formula, space group, method, result
Au2CaSrP2, "P-3m1, #164", r²SCAN, minimum gold–phosphorus bond distance d_min 2.49 Å; minimum calcium–gold bond distance d_min 3.14 Å; minimum strontium–phosphorus bond distance d_min 3.27 Å
Ag2CuBa8, "C2/m, #12", r²SCAN, minimum barium–silver bond distance d_min 3.40 Å; minimum barium–copper bond distance d_min 3.44 Å
AuSr2O2Cl, "R-3m, #166", r²SCAN, minimum gold–oxygen bond distance d_min 2.01 Å; minimum strontium–oxygen bond distance d_min 2.40 Å; minimum strontium–chlorine bond distance d_min 3.15 Å
MoZnBaF7, "P21/c, #14", r2SCAN+U, minimum zinc–fluorine bond distance d_min 1.92 Å; minimum molybdenum–fluorine bond distance d_min 2.03 Å; minimum barium–fluorine bond distance d_min 2.64 Å
Al4Au2La3, "C2/m, #12", r²SCAN, minimum gold–aluminum bond distance d_min 2.52 Å; smallest lanthanum–lanthanum separation d_min 3.25 Å; minimum lanthanum–aluminum bond distance d_min 3.27 Å
RbP15, "P-1, #2", r2SCAN+rVV10, smallest phosphorus–phosphorus separation d_min 2.14 Å; minimum rubidium–phosphorus bond distance d_min 3.43 Å
Ir6MnV3, "P21/m, #11", r²SCAN, minimum vanadium–iridium bond distance d_min 2.60 Å; smallest iridium–iridium separation d_min 2.65 Å; minimum manganese–iridium bond distance d_min 2.65 Å
TmNi10Si2, P4/nmm, r²SCAN, minimum nickel–silicon bond distance d_min 2.29 Å; smallest nickel–nickel separation d_min 2.38 Å; minimum thulium–nickel bond distance d_min 2.84 Å
Rh2NbZr6, "C2/m, #12", r²SCAN, minimum zirconium–rhodium bond distance d_min 2.72 Å; minimum zirconium–niobium bond distance d_min 2.92 Å
CuRhNi2, "P4/mmm, #123", r²SCAN, minimum nickel–copper bond distance d_min 2.49 Å; minimum nickel–rhodium bond distance d_min 2.56 Å
AlAgLa4, "P21/m, #11", r²SCAN, minimum lanthanum–silver bond distance d_min 2.95 Å; minimum lanthanum–aluminum bond distance d_min 3.23 Å
RhNiTi6, "I4/mmm, #139", r²SCAN, minimum titanium–nickel bond distance d_min 2.64 Å; minimum titanium–rhodium bond distance d_min 2.64 Å; smallest titanium–titanium separation d_min 2.81 Å
Ga5HfSc4, "P4/mmm, #123", r²SCAN, minimum hafnium–gallium bond distance d_min 2.92 Å; minimum scandium–gallium bond distance d_min 2.93 Å
LaY2Cu4Ga2, C2/m, r²SCAN, minimum copper–gallium bond distance d_min 2.51 Å; minimum yttrium–copper bond distance d_min 2.90 Å; minimum lanthanum–copper bond distance d_min 2.96 Å
IrNiCr, "Imm2, #44", r²SCAN, minimum chromium–iridium bond distance d_min 2.58 Å; minimum chromium–nickel bond distance d_min 2.59 Å
Cu2AlSe3, Cc, r²SCAN, minimum copper–selenium bond distance d_min 2.37 Å; minimum aluminum–selenium bond distance d_min 2.38 Å
LiSrTa2O7H, "Ama2, #40", r²SCAN, minimum oxygen–hydrogen bond distance d_min 0.97 Å; minimum tantalum–oxygen bond distance d_min 1.80 Å; minimum lithium–oxygen bond distance d_min 1.99 Å; minimum strontium–oxygen bond distance d_min 2.56 Å
CoFe2V, "Fm-3m, #225", r²SCAN, minimum iron–cobalt bond distance d_min 2.50 Å; minimum vanadium–iron bond distance d_min 2.50 Å
In2Pt3, "P63/mmc, #194", r²SCAN, minimum platinum–indium bond distance d_min 2.73 Å
Ag2IrBr4F2, C2/m, r2SCAN+rVV10, minimum iridium–fluorine bond distance d_min 1.94 Å; minimum iridium–bromine bond distance d_min 2.46 Å; minimum silver–fluorine bond distance d_min 2.64 Å
AlNi6Mg5, "Immm, #71", r²SCAN, minimum nickel–aluminum bond distance d_min 2.48 Å; minimum magnesium–nickel bond distance d_min 2.56 Å
BiRbP2S6, "P21, #4", r2SCAN+rVV10, minimum phosphorus–sulfur bond distance d_min 1.97 Å; minimum bismuth–sulfur bond distance d_min 2.77 Å; minimum rubidium–sulfur bond distance d_min 3.27 Å
Ir3ThB2, "P6/mmm, #191", r²SCAN, minimum iridium–boron bond distance d_min 2.26 Å; minimum thorium–boron bond distance d_min 3.16 Å
PtFe3Ta2, "P63/mmc, #194", r²SCAN, smallest iron–iron separation d_min 2.35 Å; minimum iron–platinum bond distance d_min 2.53 Å; minimum tantalum–platinum bond distance d_min 2.88 Å
Ir3LaSi2, "P6/mmm, #191", r²SCAN, minimum iridium–silicon bond distance d_min 2.45 Å; minimum lanthanum–silicon bond distance d_min 3.25 Å
Pu3Br3Cl4, "I-43d, #220", r2SCAN+rVV10, minimum plutonium–chlorine bond distance d_min 2.87 Å; minimum plutonium–bromine bond distance d_min 3.15 Å
Au, "R-3m, #166", r²SCAN, smallest gold–gold separation d_min 2.90 Å
C16H14F3NO3, P-1, r2SCAN+rVV10, minimum carbon–hydrogen bond distance d_min 1.08 Å; minimum carbon–fluorine bond distance d_min 1.33 Å; minimum carbon–oxygen bond distance d_min 1.34 Å; smallest carbon–carbon separation d_min 1.36 Å; minimum oxygen–nitrogen bond distance d_min 1.43 Å
Ir7Y2B3, "P6/mmm, #191", r²SCAN, minimum iridium–boron bond distance d_min 2.14 Å; smallest iridium–iridium separation d_min 2.68 Å; minimum yttrium–iridium bond distance d_min 3.04 Å
CuZrP, "P4/nmm, #129", r²SCAN, minimum copper–phosphorus bond distance d_min 2.42 Å; minimum zirconium–phosphorus bond distance d_min 2.70 Å
Sn4Ag3MgBa2, "P-4m2, #115", r²SCAN, minimum silver–tin bond distance d_min 2.78 Å; minimum magnesium–tin bond distance d_min 2.88 Å; minimum barium–silver bond distance d_min 3.63 Å
BaMnP2O8, "P-3, #147", r2SCAN+U, minimum phosphorus–oxygen bond distance d_min 1.52 Å; minimum manganese–oxygen bond distance d_min 1.88 Å; minimum barium–oxygen bond distance d_min 2.86 Å